HSE06 hybrid DFT gives a Cr dopant on a Sc site (Cr_Sc) in K4Er3ScO8 (R-3m, no. 166) (remark: 4f levels left out) a transition level ε(2+/1+) measured from the VBM of 0.49 eV, a transition level ε(2+/1+) measured down from the CBM of 5.01 eV, a transition level ε(1+/0) measured from the VBM of 1.36 eV, a transition level ε(1+/0) measured down from the CBM of 4.14 eV, a transition level ε(0/1-) measured from the VBM of 4.17 eV and a transition level ε(0/1-) measured down from the CBM of 1.33 eV. r2SCAN+rVV10 with HSE06 band edges gives a Pb dopant on a Bi site (Pb_Bi) in Bi2Se3 (C2/m, no. 12) (on the 4i (0.23, 0, 0.7) site) a transition level ε(1+/1-) measured from the VBM of 0.47 eV and a transition level ε(1+/1-) measured down from the CBM of 0.37 eV. HSE06 hybrid DFT predicts that a Ga dopant on an In site paired with an In monovacancy (Ga_In–V_In) in bixbyite In2O3 (remark: the host may rearrange around Ga_In–v_In(+1)) has a transition level ε(1+/0) measured from the VBM of 0.83 eV and a transition level ε(1+/0) measured down from the CBM of 1.78 eV. HSE06 hybrid DFT predicts that S on N's site in CuC3NH4I (P-1) has a transition level ε(1+/0) measured from the VBM of 0.09 eV, a transition level ε(1+/0) measured down from the CBM of 1.94 eV, a transition level ε(0/1-) measured from the VBM of 1.93 eV and a transition level ε(0/1-) measured down from the CBM of 0.10 eV. r2SCAN with HSE06 band edges gives the O self-interstitial (O_i) in α-PbO2-type SnO2 (Pbcn, no. 60) a transition level ε(2+/1+) measured from the VBM of 0.97 eV, a transition level ε(2+/1+) measured down from the CBM of 2.16 eV, a transition level ε(1+/0) measured from the VBM of 1.42 eV and a transition level ε(1+/0) measured down from the CBM of 1.71 eV. DD-RSH-CAM predicts that an O monovacancy (V_O) in orthorhombic inverse perovskite Sr3SiO (remark: further charges may be stable) has a transition level ε(1+/0) measured from the VBM of 0.42 eV and a transition level ε(1+/0) measured down from the CBM of 0.23 eV. r2SCAN meta-GGA predicts that N on C's site next to a vacancy of C in 4H-SiC (P63mc) has a transition level ε(3+/2+) measured from the VBM of 0.67 eV, a transition level ε(2+/1+) measured from the VBM of 0.95 eV, a transition level ε(1+/0) measured from the VBM of 1.26 eV and a transition level ε(0/1-) measured from the VBM of 1.73 eV. r2SCAN with HSE06 band edges predicts that H in an interstitial position (H_i) in LiSi2N3 (Cmc21, no. 36) has a transition level ε(1+/1-) measured from the VBM of 3.85 eV and a transition level ε(1+/1-) measured down from the CBM of 2.65 eV. HSE06 hybrid DFT predicts that a Pb dopant on a Bi site (Pb_Bi) in BiScS3 (P21/m, no. 11) (remark: further charges may be stable) has a transition level ε(2+/1+) measured from the VBM of 0.10 eV, a transition level ε(2+/1+) measured down from the CBM of 1.71 eV, a transition level ε(1+/1-) measured from the VBM of 0.19 eV and a transition level ε(1+/1-) measured down from the CBM of 1.62 eV. HSE06 hybrid DFT gives Si on Cl's site in Tb2SiCl2 (P-3m1) (remark: further charges may be stable; 4f levels left out) a transition level ε(3+/2+) measured from the VBM of 0.11 eV, a transition level ε(3+/2+) measured down from the CBM of 0.08 eV, a transition level ε(2+/1+) measured from the VBM of 0.15 eV, a transition level ε(2+/1+) measured down from the CBM of 0.03 eV, a transition level ε(1+/0) measured from the VBM of 0.19 eV and a transition level ε(1+/0) measured down from the CBM of 0.00 eV. r2SCAN+rVV10 with HSE06 band edges predicts that Br on Se's site in Al2Se3 (Cc) (site 4a at 0.14 0.42 0.36) has a transition level ε(1+/1-) measured from the VBM of 2.28 eV and a transition level ε(1+/1-) measured down from the CBM of 0.69 eV. r2SCAN meta-GGA predicts that a Sc dopant on a Hf site paired with a Ti dopant on a Hf site (Sc_Hf–Ti_Hf) in m-HfO2 has a transition level ε(1-/2-) measured from the VBM of 3.61 eV and a transition level ε(2-/3-) measured from the VBM of 4.60 eV. r2SCAN meta-GGA gives a Fe dopant on a Ga site paired with the Ga self-interstitial (Fe_Ga–Ga_i) in wurtzite GaN (P63mc, no. 186) (remark: Fe_Ga–Ga_i(+3) has rearranged away from the named sites; Fe_Ga–Ga_i(+2) has rearranged away from the named sites) a transition level ε(3+/2+) measured from the VBM of -0.10 eV. r2SCAN meta-GGA predicts that a Mg dopant on a Ga site paired with an O dopant on a P site (Mg_Ga–O_P) in zinc blende GaP has a transition level ε(0/1-) measured from the VBM of 1.35 eV and a transition level ε(1-/2-) measured from the VBM of 1.56 eV. r2SCAN+rVV10 with HSE06 band edges predicts that N on Te's site in Cd4Te3Se (P-43m) has a transition level ε(0/1-) measured from the VBM of 0.08 eV and a transition level ε(0/1-) measured down from the CBM of 1.36 eV. HSE06 hybrid DFT predicts that a H monovacancy (V_H) in ethylene glycol (C2H6O2) (Wyckoff position 4a (0.12, 0.12, 0.32)) has a transition level ε(1+/0) measured from the VBM of 3.49 eV, a transition level ε(1+/0) measured down from the CBM of 3.94 eV, a transition level ε(0/1-) measured from the VBM of 5.60 eV and a transition level ε(0/1-) measured down from the CBM of 1.84 eV.